DFT results

Calculations on BaZnGa$_2$Ge in Imm2, orthorhombic with DFT (r2SCAN) yield a calculated energy gap of 0.00 eV.